At the PBEsol level, a single Fe adatom at a close-packed step of Pt(100) (remark: the same calculation in r2SCAN+rVV10 missed its lab check on metal adatoms) shows an E_ads(step foot) relative to the gas-phase atom (negative = exothermic) of -5.971 eV.